According to DFT-PBEsol, AgLuZn in P-62m has a theoretical density of 10.17 g/cm³, an average nearest-neighbor distance of 2.742 Å, a cell length a of 7.196 Å, a c-axis length of 3.803 Å and a mean distance d_avg of the 12 nearest atoms from the Ag site of 3.002 Å.